Calculated properties

crystal  case  functional  remark  result
amorphous phase of In-Ga-Zn-O with 3:2:1 cation stoichiometry  O atom (bonded to 3 In and 1 Ga; 2.96 Å from the defect) at an O vacancy holding two H (charge +2; as one H on metal and a hydroxyl; the missing O was bonded to 3 In and 1 Ga; nearest metals In at 2.1 Å, In at 2.2 Å, Ga at 2.4 Å, In at 2.4 Å and Ga at 3.7 Å)  LAK on r2SCAN geometries  such values missed their lab check; a learned potential made the glass  quadrupole coupling C_Q of ¹⁷O -1.21 MHz
amorphous Ga-Zn-O with Ga:Zn = 1:5  O atom (bonded to 1 Ga and 2 Zn; to 1 Ga and 3 Zn without the defect; 3.68 Å from the defect) at interstitial H (charge +1; as a hydroxyl; nearest metals Zn at 2.6 Å, Zn at 2.6 Å, Zn at 2.7 Å, Zn at 3.1 Å and Ga at 3.4 Å)  HSE06 on r2SCAN geometries  such values missed their lab check; a learned potential made the glass; includes a lasting rearrangement of the glass; the sign means little, as η is near 1  quadrupole coupling C_Q of ¹⁷O -4.10 MHz
amorphous In-Zn oxide (In:Zn = 5:1)  O atom (bonded to 1 In and 3 Zn at 1.90 to 2.28 Å), defect-free, quenched sample 3  r2SCAN  such values missed their lab check; a learned potential made the glass  quadrupole coupling C_Q of ¹⁷O 2.03 MHz; field-gradient asymmetry η 0.79
amorphous phase of In-Ga-Zn-O with 5:1:3 cation stoichiometry  O atom (bonded to 2 In and 1 Ga at 1.80 to 2.19 Å), defect-free, melt-quenched sample 6  HSE06 on r2SCAN geometries  such values missed their lab check; a learned potential made the glass  quadrupole coupling C_Q of ¹⁷O 6.27 MHz